Simulation summary

Q: What does Boltzmann equation in PET-MAD, on a structure that the potential relaxed and DFT didn't give for Cs2Cd3Te4 (Ibam) (temperature: 300)?
A: The mean width of the phonons, as a share of their frequency, at 300 K by the Boltzmann equation in a learned potential is 4.72 %.

Task: estimate the Boltzmann equation in PET-MAD, on a structure that the potential relaxed and DFT didn't result for PbLaCoRuO6 (Pc) (temperature: 300).
Answer: mean width of the phonons, as a share of their frequency, at 300 K by the Boltzmann equation in a learned potential 8.63 %

Q: What does Boltzmann equation in PET-MAD, on a structure that the potential relaxed and DFT didn't give for Ag2BaSiTe4 (I222) (temperature: 300)?
A: The mean width of the phonons, as a share of their frequency, at 300 K by the Boltzmann equation in a learned potential is 18.09 %.

Q: What does Boltzmann equation in PET-MAD, on a structure that the potential relaxed and DFT didn't give for TlCaI3 (R3c) (temperature: 300)?
A: The mean width of the phonons, as a share of their frequency, at 300 K by the Boltzmann equation in a learned potential is 9.60 %.

Q: What does Boltzmann equation in PET-MAD, on a structure that the potential relaxed and DFT didn't give for Cu3Au3Ta2Se8 (R3m) (temperature: 300)?
A: The mean width of the phonons, as a share of their frequency, at 300 K by the Boltzmann equation in a learned potential is 10.08 %.

Task: estimate the Boltzmann equation in PET-MAD, on a structure that the potential relaxed and DFT didn't result for ordered Mg0.25Hg0.75Se (P-43m) (temperature: 300).
Answer: mean width of the phonons, as a share of their frequency, at 300 K by the Boltzmann equation in a learned potential 11.70 %

Q: What does Boltzmann equation in PET-MAD, on a structure that the potential relaxed and DFT didn't give for Ta2Ru4CdSn (I41/amd) (temperature: 300)?
A: The mean width of the phonons, as a share of their frequency, at 300 K by the Boltzmann equation in a learned potential is 0.39 %, the share of the heat-carrying phonons' scattering that is by four-phonon collisions at 300 K by the Boltzmann equation in a learned potential is 4.4 % and the free path beyond which half of the heat is carried at 300 K by the Boltzmann equation in a learned potential is 33.9 nm.

Q: What does Boltzmann equation in PET-MAD, on a structure that the potential relaxed and DFT didn't give for Cu2MoO4 (I-42d) (temperature: 300)?
A: The mean width of the phonons, as a share of their frequency, at 300 K by the Boltzmann equation in a learned potential is 27.85 %.

Q: What does Boltzmann equation in PET-MAD, on a structure that the potential relaxed and DFT didn't give for Rb3CuO2 (P41212) (temperature: 300)?
A: The mean width of the phonons, as a share of their frequency, at 300 K by the Boltzmann equation in a learned potential is 18.40 %.

Task: estimate the Boltzmann equation in PET-OMat, on a structure that the potential relaxed and DFT didn't result for Mg7CrS8 (I4/mmm) (temperature: 300).
Answer: mean width of the phonons, as a share of their frequency, at 300 K by the Boltzmann equation in a learned potential 2.41 %, share of the heat-carrying phonons' scattering that is by four-phonon collisions at 300 K by the Boltzmann equation in a learned potential 16.5 % and free path beyond which half of the heat is carried at 300 K by the Boltzmann equation in a learned potential 40.3 nm

Task: estimate the Boltzmann equation in PET-MAD, on a structure that the potential relaxed and DFT didn't result for tetragonal TlInSe2 (I4/mcm) (temperature: 300).
Answer: mean width of the phonons, as a share of their frequency, at 300 K by the Boltzmann equation in a learned potential 21.90 %

Q: What does Boltzmann equation in PET-MAD, on a structure that the potential relaxed and DFT didn't give for Cs4CuCdSnAs (P21/m) (temperature: 300)?
A: The mean width of the phonons, as a share of their frequency, at 300 K by the Boltzmann equation in a learned potential is 8.52 %.